{"formula": "luzonite-type In0.25Ga0.75P", "sg": "P-43m", "case": "P-on-In antisite defect (P_{In}), at the chemical potential limit most favorable to the defect", "xc": "r²SCAN with HSE06 band edges", "formation energy with the Fermi level at midgap [eV]": 1.62}
{"formula": "zircon-type LuVO4", "sg": "I41/amd", "case": "interstitial O, in the growth that favours it most", "xc": "r²SCAN with HSE06 band edges", "formation energy with the Fermi level at midgap [eV]": 2.57}
{"formula": "alpha-yttrium sulfide fluoride", "sg": "P4/nmm", "case": "vacancy on the F sublattice (V_{F}), at the chemical potential limit most favorable to the defect", "xc": "r²SCAN with HSE06 band edges", "formation energy with the Fermi level at midgap [eV]": -0.32}
{"formula": "Sr2ZnO3", "sg": "Pnma", "case": "H interstitial (H_{i}), at the chemical potential limit most favorable to the defect", "xc": "r²SCAN with HSE06 band edges", "formation energy with the Fermi level at midgap [eV]": 0.66}